Calculated properties

InPd<sub>2</sub>Zr<sub>2</sub>P [I-42d, no. 122], +2.25% biaxial strain in the (100) plane
functional: GGA-PBEsol
volume per atom: 19.8 Å³ per atom

Al<sub>6</sub>Cu<sub>5</sub> [Immm, no. 71]
functional: r²SCAN
volume per atom: 13.6 Å³ per atom